Computed values

otherwise H-terminated Si(110), band of the antisymmetric Si-H stretch of SiH3 bonded to Si (2 modes per cell) at the reacting site before the step Si2H5* → SiH* + SiH4(g) (at two bonded surface atoms (Si-Si2H5 and Si-H)), 1.3 nm² per periodic cell; DFT-PBEsol; harmonic wavenumber (intensity-weighted mean) 2152 cm-1
cubic zinc telluride (space group F-43m), (110) antiphase boundary, with lateral offset from the ideal structure, compressive in-plane strain of 2% along both axes; DFT-r2SCAN; expansion normal to the fault 0.131 Å
one Zn adatom on free-standing monolayer 1H-MoS2 with one Mo replaced by Re, adsorbed state, 81-atom supercell of the sheet; HSE06+rVV10 on r2SCAN+rVV10 geometries (remark: the spin state depends on the k-mesh); highest filled level relative to the vacuum (on the atom's side) -4.69 eV; lowest empty level relative to the vacuum (on the atom's side) -4.27 eV
hybrid organosilica glass (SiCOH) with CH2 substituted for one in four bridging oxygens (simulation cell Si32C16O48H32), one NH3 molecule; r2SCAN on r2SCAN+rVV10 geometries (remark: not checked against measurements; the glass is a bond-switching model; in some cells a lower path may be missing, or the top is approximate, as no saddle converged, or what the saddle joins is unconfirmed); barrier to permeation (highest point of the easiest path through the glass, relative to the free gas, median over 5 cells) 0.51 eV; barrier to diffusion (highest point of the easiest path through the glass, relative to the lowest site, median over 5 cells) 0.80 eV
H atom transfer from adsorbed CH2CNCH2 to the Al-terminated RuAl(100) surface, leaving CH2CNCH*; optB88-vdW//rev-vdW-DF2 (remark: not checked against measurements); reaction energy (each species adsorbed separately) 0.93 eV
CH3NC(CH3)NCH/Ru(10-11); rev-vdW-DF2 (remark: this method missed its lab check); formation energy (against CH4(g), NH3(g) and H2(g)) 2.45 eV
freestanding (100)-oriented tetragonal ZrO2 (P42/nmc) thin film with a thickness of 8 cation layers, indices based on a 3.6 × 3.6 × 5.2 Å unit cell, +1.5% in-plane biaxial strain, no adsorbates; LDA on r2SCAN+rVV10 geometries (remark: not checked against measurements; it may have no barrier to the lower form; only metastable); surface energy (mean of both faces, relative to the equally strained crystal) 1.85 J/m²; energy relative to the bulk monoclinic (P21/c) phase without strain 650.4 meV per cation; magnitude of the difference between its faces' vacuum levels 0.00 eV
orthorhombic Ba3 Pb5 (space group Cmcm), r2SCAN-relaxed structure, b < a < c; r2SCAN + spin-orbit coupling + Boltzmann transport with a constant mean free path (remark: the same calculation in r2SCAN missed its lab check); apparent carrier density from the size of the mean Hall coefficient at 295 K 0.722 ×10²² cm⁻³; Hall mobility at 295 K per nm of mean free path 1.63 cm²/(V s)